Computed values

| Formula | Case | Theory | Remark | Result |
|---|---|---|---|---|
| W-site Sn at the symmetric tilt grain boundary with (114) boundary plane and [1-10] tilt axis in C11b WSi₂ | one solute atom per 0.82 nm² | DFT-r2SCAN | not checked against measurements | effect of solute on work of separation, per solute atom, Rice-Wang (positive = cohesion-enhancing, negative = embrittling), ground-state solute site on either fracture surface -3.66 eV; work of separation with solute minus that without, per area (solute at the most stable site of either fracture surface) -0.72 J/m2; surface segregation energy from a substitutional site in bulk WSi₂, solute at its most stable site on either fracture surface (negative if bound) -6.21 eV |
| HBr adsorbed on the clean Ru(10-10) surface | coverage 1.09 per nm², reacted: split into Br (on Ru) and H (on Ru), 1 Br-H bond opened | vdW-DF2 | the same calculation in r2SCAN+rVV10 missed its lab check; other products may be lower | reactive chemisorption energy, gas-phase reference (negative = exothermic) -2.13 eV |
| single In adatom at a close-packed step of Rh(100) | - | DFT-PBEsol | - | energy change on moving from the terrace to the foot of the step -0.423 eV |
| the reaction Ir(CH2CHCHCH2)(Cp)* → Ir(Cp)* + CH2CHCHCH2* on Ir(211) precovered with 7.7 CO per nm² | 1.82 nm² cell | RPBE//rev-vdW-DF2 | the saddle has no imaginary mode on a rigid slab; the reactant is unbound in this method, so this means little | activation barrier relative to the adsorbed reactant 0.45 eV |
| hydroxylated β-Ga2O3(010), with 5.8 terminal OH and 5.8 bridging OH per nm² | adsorbed product of the step O-H* + Zr(NMe2)4 → O-Zr(NMe2)3* + HNMe2, coverage 0.73 per nm² | r2SCAN on r2SCAN+rVV10 geometries | the product may have lower forms | E_vac(with adsorbate) − E_vac(without adsorbate) -0.07 eV |
| interstitial Ge atom in organosilicate glass (SiCOH) with one methyl per three Si atoms | mean over cells' lowest sites | DFT-r2SCAN | not checked against measurements; the glass is a bond-switching model | (2+/+) charge transition level above the VBM 1.83 eV; (+/0) charge transition level above the VBM 2.00 eV |
| adsorbate-free TiN(100) | ordered monolayer of the phosphonic acid C6H6F9O3P (R-PO(OH)2 → RPO3H* + ½ H2, R = 1H,1H,2H,2H-perfluorohexyl), 3.74 molecules per nm², 2 per cell | r2SCAN+rVV10 on rev-vdW-DF2 geometries | this kind of calculation missed its lab check; such changes were mostly too negative | work function change upon coating 2.31 eV |
| monoclinic HfO₂ | v_O–W_Hf, on the O site with 3 Hf neighbours at a mean 2.08 Å, net spin 2 μB at charge -2 and 1 μB at charge -3 | DFT-HSE06 | the spin is unsure | (2−/3−) charge transition level above the VBM 5.01 eV; (2−/3−) charge transition level below the CBM 0.71 eV |
| amorphous oxide of Ga and Zn in the atomic ratio 5:1 | Ga atom (bonded to 5 O; 3.23 Å from the defect) at interstitial H (charge -1; as a hydroxyl; nearest metals Ga at 2.4 Å, Ga at 2.5 Å, Ga at 2.9 Å, Ga at 3.0 Å and Ga at 3.2 Å) | DFT-r2SCAN | not checked against measurements; a learned potential made the glass; metals trap two of the electrons; includes a lasting rearrangement of the glass; without the cell's charged background, about 0.2 eV higher per unit of positive charge; with the core hole its sign may differ | initial-state gallium 1s core-electron binding energy minus its mean value in the film without defects -0.15 eV; initial-state Ga 1s core-level shift (CLS) from the same atom's binding energy in the pristine structure -0.24 eV |
| a-InGaZnO (In:Ga:Zn = 2:1:3) | O atom (of a hydroxyl; neighbours In at 2.15 Å (which has 6 O), In at 2.17 Å (5 O), In at 2.40 Å (6 O); H at 0.994 Å; 0.99 Å from the defect) at interstitial H (charge +1; as a hydroxyl; nearest metals In at 2.6 Å, Ga at 2.6 Å, In at 2.7 Å, In at 3.1 Å and In at 3.2 Å) | HSE06 on r2SCAN geometries | such values missed their lab check; a learned potential made the glass; includes a lasting rearrangement of the glass | ¹⁷O quadrupole coupling C_Q (eQV_zz/h) -4.74 MHz; asymmetry parameter of the nuclear quadrupole interaction 0.54 |
| SiO₂(101) surface (α-cristobalite) bearing 4.9 OH/nm² as single silanols | reaction O-H* + ZrCp(NMe2)3 → O-Zr(C5H5)(NMe2)2* + HNMe2 (first ligand exchange), 1.63 nm² cell | HSE06-D3(BJ)//r2SCAN+rVV10 | r2SCAN+rVV10 missed its lab check on barriers; a barrierless path may exist; a higher saddle may lie on the way; the saddle covers only a later part of the step; the saddle covers only part of the step | Ea,rev (from adsorbed products) 0.31 eV |
| amorphous oxide of In and Zn in the atomic ratio 1:2 | Zn atom (with a share of the trapped electrons; neighbours O at 2.09, 2.10 and 2.12 Å; nearest metal Zn at 2.61 Å; 1.65 Å from the defect) at an O vacancy holding one H (charge -1; as H on metal; the missing O was bonded to 4 Zn; nearest metals Zn at 1.6 Å, Zn at 1.6 Å, Zn at 1.8 Å, Zn at 2.1 Å and Zn at 3.3 Å) | DFT-r2SCAN | not checked against measurements; a learned potential made the glass; it may ionize in a larger cell; metals trap two of the electrons, and in HSE06 such forms are almost never as stable as charge +1; without the cell's charged background, about 0.2 eV higher per unit of positive charge; with the core hole its sign may differ | initial-state zinc 1s core-electron binding energy minus its mean value in the film without defects 0.82 eV; initial-state Zn 1s core-level shift (CLS) from the same atom's binding energy in the pristine structure 0.75 eV |